Computed values

## Si–H bond of SiH2(GeH3)–H, a SiGe cluster model, cleaved by F⁻ with NH4⁺ in water, 3 more waters included explicitly, 1 mol dm⁻³ etchant with its components already associated, proceeds associatively
ωB97M-V/SMD//B3LYP-D4 results
remark: this method missed its lab check
gas-phase electronic part of the Gibbs energy barrier at 25 °C: -12.5 kJ/mol
continuum solvation part of the Gibbs energy barrier at 25 °C: 62.2 kJ/mol
zero-point part of the Gibbs energy barrier at 25 °C: -1.9 kJ/mol
thermal enthalpy part of the Gibbs energy barrier at 25 °C: 1.3 kJ/mol
entropic (-TΔS) part of the Gibbs energy barrier at 25 °C: 45.8 kJ/mol

## bare NiAl(110), ordered monolayer of the thiol C11H22S (R-SH → RS* + ½ H2, R = undec-10-enyl), 4.33 molecules per nm², 1 per cell
rev-vdW-DF2 results
number of gauche bonds in the tails: 0 per cell
mean number of bonds to the surface: 2 per molecule
bond length from the molecule's S to the surface's Ni: 2.27 Å
bond length from the molecule's S to the surface's Al: 2.36 Å

## amorphous 3:1:1 indium-gallium-zinc oxide, O atom (bonded to 3 In and 1 Zn at 1.96 to 2.30 Å), quenched structure 8, no defects
LAK on r2SCAN geometries results
remark: such values missed their lab check; a learned potential made the glass
quadrupole coupling C_Q of ¹⁷O: 1.57 MHz

## sapphire (Al2O3), bismuth substituting for aluminum, charge +2, no free-carrier scattering, 1e20 defects/cm³
r2SCAN + T-matrix and Boltzmann transport results
remark: this method missed its lab check on dopants that give free carriers; the defect's scattering is probably a little low; may not be converged in the phonon mesh
lattice thermal conductivity at 300 K (perpendicular to c): 24.5 W/(m K)
lattice thermal conductivity at 300 K (along c): 25.4 W/(m K)

## amorphous 2:3:1 indium-gallium-zinc oxide, Ga atom (bonded to 4 O; 3.59 Å from the defect) at interstitial H (charge -1; as H on metal; nearest metals Ga at 1.6 Å, In at 1.9 Å, Ga at 2.9 Å, In at 3.3 Å and Ga at 3.4 Å)
HSE06 on r2SCAN geometries results
remark: such values missed their lab check; a learned potential made the glass; usually not the lowest form at this charge; includes a lasting rearrangement of the glass
quadrupole coupling C_Q of ⁷¹Ga: 17.6 MHz

## zircon-type HfSiO4, defect pair of a vacant oxygen site and a silicon-on-hafnium antisite (Va_O–Si_Hf), charge -2, atom: Hf with 7 O at 2.03 to 2.34 Å, 2.2 Å from the defect
HSE06 ΔSCF on r2SCAN geometries results
remark: such values missed their lab check, which had only other elements; the frozen core may make Hf's shifts 10 to 20% too large
core-level Hf 4f binding-energy shift (relative to the perfect crystal): -1.27 eV

## amorphous Ga-Zn oxide (Ga:Zn = 1:2), Zn atom (bonded to 4 O; 3.30 Å from the defect) at interstitial H (charge -1; as a hydroxyl; nearest metals Ga at 2.4 Å, Ga at 2.5 Å, Zn at 2.8 Å, Ga at 2.8 Å and Zn at 3.3 Å)
HSE06 on r2SCAN geometries results
remark: such values missed their lab check; a learned potential made the glass; it may ionize in a larger cell; metals trap two of the electrons, and in HSE06 such forms are almost never as stable as charge +1; includes a lasting rearrangement of the glass
quadrupole coupling C_Q of ⁶⁷Zn: 23.5 MHz

## Zr (P63/mmc), dissolved Nb
RPBE on r2SCAN geometries results
remark: the same calculation in r2SCAN missed its lab check on differences between solutes
equilibrium activation energy of diffusion by vacancies, from its most stable site: 2.65 eV

## bixbyite Y2O3, vacancy-mediated sulfur diffusion on the oxygen sublattice, path: the lowest for long-range travel, charge +2
PBEsol results
remark: a rival form or path lies close; not checked against measurements
migration volume (positive if pressure raises the barrier): 3.5 Å³
slope of the migration barrier with tensile biaxial strain in the (001) plane (minimum over orientations): -102 meV/%
slope of the migration barrier with tensile biaxial strain in the (001) plane (maximum over orientations): 52 meV/%
slope of the migration barrier with tensile strain under uniaxial stress along [110] (minimum over orientations): -103 meV/%
slope of the migration barrier with tensile strain under uniaxial stress along [110] (maximum over orientations): 95 meV/%

## pristine Ta(110), ordered monolayer of the phosphonic acid C11H25O4P (R-PO(OH)2 → RPO3H* + ½ H2, R = 11-hydroxyundecyl), areal density 3.72 nm⁻², 2-molecule supercell
r2SCAN+rVV10 on rev-vdW-DF2 geometries results
remark: not checked against measurements
reaction energy per molecule (from the uncoated surface and the gas, negative if favourable): -4.24 eV
work function of the uncoated surface: 5.00 eV

## fluorinated (-111) facet of m-ZrO2 carrying 18.0 F per nm², recoil ejection of ZrF from the surface, Zr at z_top − 2.30 Å (z_top = highest atom), ZrF kicked as one unit along the outward normal with its shared ligands, bonded to the surface via 3 Zr-O, 3 Zr-F and 1 F-Zr, A = 1.33 nm², T = 0 K
r2SCAN results
remark: not checked against measurements
frozen-atom removal energy (to take neutral ZrF far away with every atom frozen): 18.63 eV

## reaction of HfCl2I2 with HI to form HfClI3 and HCl in the gas phase
ωB97M-V//ωB97X-D3(BJ) results
remark: this method missed its lab check on activation energies
activation enthalpy at 298 K (from separated reactants, singlet path): 44.4 kJ/mol

## CdTe (F-43m), in tension along [210], other stresses relaxed
r2SCAN results
remark: not checked against measurements
engineering tensile strain at the peak stress: 25 %

## aqueous conversion of [TiO(C3H4O3)(OH)2]²⁻ (distorted trigonal bipyramidal, singlet, ligand bound by 1 alcohol O and 1 carboxyl O) to [Ti(C3H4O3)(OH)4]²⁻ (octahedral, singlet, ligand bound by 1 alcohol O and 1 carboxyl O), balanced by liquid water; ligand, in any protonation state: L-lactate
r2SCAN-D4/SMD//B3LYP-D4 with no outer waters results
remark: not checked against measurements
standard Gibbs energy change at 25 °C: 6.8 kJ/mol

## Rh monomer at an A step (square microfacet) on Os(0001)
transition-state theory on r2SCAN+rVV10 results
remark: this method missed its lab check on barriers
rate per path of descending the step by a hop (25 °C): 0.85 s⁻¹
rate per path of descending the step by a hop (100 °C): 280 s⁻¹
rate per path of descending the step by a hop (250 °C): 210000 s⁻¹
rate per path of descending the step by a hop (400 °C): 8.2e+06 s⁻¹

## heavily doped AlSb (F-43m) with 1.56% substitution of Al by Ge ([Ge] = 2.7×10²⁰ cm⁻³), periodic doping, neutral charge state, lattice vectors held at pristine r2SCAN+rVV10 values, SOC off
TASK on r2SCAN geometries results
remark: not checked against measurements
energy of the conduction valley at L relative to the band edge (undoped host): 0.373 eV
change on doping in the energy of the conduction valley at L relative to the band edge: 0.003 eV
energy of the conduction valley at Γ relative to the band edge (undoped host): 0.956 eV
change on doping in the energy of the conduction valley at Γ relative to the band edge: -0.017 eV